DFT results

Within PBEsol, SnAg2STe2 (space group P3m1) is found to have a mean density of states in a window of roughly ±0.2 eV centred on E_F of 0.605 states/eV per atom, a G_VRH of 20.17 GPa, a Young's modulus (Voigt–Reuss–Hill average) of 55.25 GPa, an elastic tensor component C11 of 94.80 GPa, an elastic tensor component C12 of 56.49 GPa and an elastic tensor component C13 of 60.97 GPa.
SnZnSeO6 (space group P312) was studied in RPA@r²SCAN, where its enthalpy of formation equals -1.22 eV atom⁻¹.
In4HgP4Se (space group R3m) was studied in PBEsol, where its lowest Γ-point phonon frequency excluding acoustic modes (imaginary reported as negative) equals 22.66 1/cm.
Within PBEsol, HgZnCd2Be2S6 (space group Cm) (+0.75% shear deformation between [100] and [010]) is found to have a strain energy per atom of 0.062 meV atom⁻¹ and a shear stress σ_s of 0.132 GPa.
Cs2KH6N3 (space group Cm) was studied in PET-OMat-S (machine-learned potential) (remark: doubtful: the cell and its end members may not have kept one structure), where its mixing energy relative to CsH2N and KH2N in the Cm structure equals 3.921 meV atom⁻¹.
Within PBEsol, CsInS2 (space group I4/mcm) is found to have a hole eff. mass (directional harmonic avg.) of 0.681 m_e, a G_VRH of 13.02 GPa, a Young's modulus (Voigt–Reuss–Hill average) of 33.12 GPa, an elastic tensor component C11 of 42.27 GPa and an elastic tensor component C12 of 9.25 GPa.
Within r2SCAN, MgK2GeTe4 (space group I-42m) (remark: without LO-TO splitting) is found to have a top zone-centre optical mode of 266 1/cm.
LuLi3As2 (space group P-3m1) was studied in HSE06 (remark: doubtful: it includes the strain energy of another functional's geometry), where its enthalpy of formation equals -1.11 eV atom⁻¹.